First-principles data

Compound; Space group; Functional; Result
delafossite CuScO₂; R3̄m; r2SCAN+rVV10; "lowest exciton binding energy including phonon screening 0.0930 eV; radius aX of the lowest-lying exciton (lattice polarisation included) 6.7 Å; phonon-screening-induced relative reduction in Eb of the lowest exciton 58 %; energy below which phonons contribute 90% of the ionic screening 90 meV"
K₂SnSe₃; P2₁/c; r2SCAN+rVV10; "lowest exciton binding energy including phonon screening 0.1306 eV; radius aX of the lowest-lying exciton (lattice polarisation included) 8.7 Å; energy below which phonons contribute 90% of the ionic screening 33 meV; phonon-screening-induced relative reduction in Eb of the lowest exciton 37 %; ratio Eb/ħω_ph for the direct exciton and the highest-frequency polar phonons 3.98"